Calculated properties

We ran r²SCAN on the sodium scandium niobium oxide Na₂₆ScNb₇O₃₂ (#1) and found that its E_form is -2.35 eV/atom.

We ran r2SCAN+U+rVV10 on Cu4URuV6O24 (P21/c) and found that its crystallographic density D_x is 5.46 g cm⁻³.